First-principles data

1. Al2O3-covered, arsenic-terminated In0.5Ga0.5As(001), As atom (bonded to 1 Ga at 2.41 Å, 1 Al at 2.56 Å and 1 In at 2.69 Å; 4.2 Å from the defect's centre; 0.6 Å into the In0.5Ga0.5As from the interface) at an As dangling bond (backed by one As, one Ga and one In) with S in place of the As (charge -2; 1.0 Å into the In0.5Ga0.5As from the interface) in a stack: PBEsol ΔSCF on HSE06 geometries (remark: atoms' shifts narrowly missed their lab check; one small model of the interface; the alloy is an ordered stand-in; includes a wider rearrangement of the stack) core-level As 3d binding-energy shift (relative to the mean line inside the In0.5Ga0.5As without the defect) -0.91 eV, initial-state part of the As 3d shift (relative to the mean line inside the In0.5Ga0.5As without the defect) -0.97 eV, final-state (screening) part of the As 3d shift (relative to the mean line inside the In0.5Ga0.5As without the defect) 0.06 eV
2. diamond-cubic Ge [Fd-3m], As on Ge's site next to S on Ge's site, at the measured lattice, charge +1, atom: As with 3 Ge at 2.45 Å, part of the defect: PBEsol ΔSCF on r2SCAN geometries (remark: such values missed their lab check; one k-point can split like atoms by about 0.3 eV; less sure, as charge may have moved towards the hole) core-level As 3d binding-energy shift (relative to As on Ge's site at charge +1) -0.82 eV